Formula	Space group	Case	Theory	Remark	Result
NbZr5C5	C2/m	+1.5% uniaxial deformation along [001], cell otherwise fixed	HSE	-	density of states within about 0.4 eV of the Fermi level 0.259 states/eV per atom; energy relative to the unstrained cell 4.013 meV/atom; uniaxial stress, positive in tension 6.186 GPa
NaKPo	P4/nmm	-	GGA-PBEsol	-	shear modulus (Hill average) 9.00 GPa; Young's modulus (Hill average) 22.81 GPa; elastic constant C11 30.65 GPa; elastic constant C12 6.22 GPa; elastic constant C13 11.74 GPa
Al2ZnO4 spinel	Fd-3m	+1% uniaxial deformation along [110], cell otherwise fixed	LAK	doubtful	hole mass (harmonic mean over directions) 1.129 m_e
MoNbTi2S8	Pmm2	-	rev-vdW-DF2	-	formation energy -1.22 eV per atom
PbRu2Y3	P4/mmm	-	PET-OMat-S (machine-learned potential)	-	elastic constant C44 30.12 GPa; Poisson's ratio (Hill average) 0.318; longitudinal speed of sound in a polycrystal 3.814 km/s; transverse speed of sound in a polycrystal 1.969 km/s; elastic Debye temperature 231.3 K
C3H5N5	P21/c	at a pressure of 1 GPa	HSE06+D3(BJ)	without LO-TO splitting	highest zone-center phonon frequency 3329 cm⁻¹
Hg4Se2STe	I-42m	-	PET-OMat-S (machine-learned potential)	without LO-TO splitting	highest zone-center phonon frequency 213 cm⁻¹
HgCdCu4Cl8	Amm2	same cell size and shape as Cu4CdHgBr8	ωB97X	-	theoretical smallest direct gap 6.793 eV